Computed values

Task: estimate the r2SCAN+rVV10 result for interstitial H near the interface of amorphous Al2O3 on SnO(001) (0.2 Å into the SnO from interface 1, bonded to 1 O at charge +1, bonded to 1 Sn at charge -1) (remark: one site in one model; shallow levels aren't counted).
Answer: charge state stable throughout the band gap of SnO 1 e